First-principles data

compound	symmetry	system	functional	remark	result
alpha-aluminum(III) oxide	R-3c	rhodium substituting for aluminum, charge -2, spin 1, about C3 symmetry, nucleus: O with 3 Al at 1.76 to 1.88 Å and 1 Rh at 2.13 Å, 2.13 Å from the atom with the most spin, mean of 3 alike	r²SCAN on HSE06 geometries	in a test radical the isotropic part was over 25% off the all-electron value	isotropic ¹⁷O hyperfine coupling a -24.9 MHz; axial ¹⁷O hyperfine coupling b (A∥ = a + 2b) -5.15 MHz
monoclinic hafnium(IV) oxide	P21/c	silicon substituting for hafnium complexed with tin substituting for hafnium, charge +1, spin 1/2, about C1 symmetry, nucleus: O with 4 Hf at 2.14 to 2.31 Å, 2.48 Å from the atom with the most spin	HSE06	-	isotropic ¹⁷O hyperfine coupling a -15.4 MHz; axial ¹⁷O hyperfine coupling b (A∥ = a + 2b) -7.76 MHz; quadrupole coupling eQVzz/h of ¹⁷O -0.81 MHz; field-gradient asymmetry η 0.41; net spin on the atom (in its Voronoi cell) 0.043 electrons; net s spin on the atom (in its PAW sphere) 0.002 electrons